DFT results

[PET-OMAD-S (machine-learned potential)] TiNbVW in F-43m, cubic, -0.75% biaxial strain in the (001) plane: mean atomic volume = 15.4 Å³ per atom
[DFT (PBEsol)] Sc3Bi2Se in C2/m, monoclinic: mean atomic volume = 24.0 Å³ per atom
[HSE06+D3(BJ)] Sc3InO4Cl2Br2 in Fmm2, orthorhombic: mean atomic volume = 19.1 Å³ per atom
[GFN1-xTB (tight binding)] PbSe2 in I4/mcm, tetragonal, at 1 GPa: mean atomic volume = 23.1 Å³ per atom
[DFT (r2SCAN)] NaPtO6I in P312, trigonal: mean atomic volume = 13.1 Å³ per atom
[DFT (PBEsol)] TaPd5 in Cmmm: mean atomic volume = 14.9 Å³ per atom
[optB88-vdW] CaLaPd2As2 in P-3m1, trigonal: mean atomic volume = 22.0 Å³ per atom
[HSE06+D3] SiSSe in Ima2, orthorhombic: mean atomic volume = 28.3 Å³ per atom
[DFT (r2SCAN)] Sc4Zr2Al2ON in I4/mmm, tetragonal: mean atomic volume = 17.0 Å³ per atom
[PET-MAD-S 1.6+D3(BJ) (machine-learned potential)] LiHg2AlSe4 in I-4, tetragonal: mean atomic volume = 25.6 Å³ per atom
[Stillinger-Weber (force field)] Cd2ZnSTe2 in Imm2, orthorhombic: mean atomic volume = 28.8 Å³ per atom
[BEEF-vdW] ZrVW in Imma: mean atomic volume = 17.7 Å³ per atom
[r²SCAN+D3(BJ)] Cs2MoO2S2 in C2/c, monoclinic, -2.4% biaxial strain in the (001) plane: mean atomic volume = 27.1 Å³ per atom
[DFT (r2SCAN)] ordered PbZnS1.5Se0.5 in R3m, rhombohedral: mean atomic volume = 27.0 Å³ per atom
[DFT (r2SCAN)] ordered Ga0.5Al1.5NP in P3m1, trigonal, +3% biaxial strain in the (0001) plane: mean atomic volume = 16.0 Å³ per atom
[MACE-MPA-0 (machine-learned potential)] Sc2VC2 in C2/c: mean atomic volume = 13.5 Å³ per atom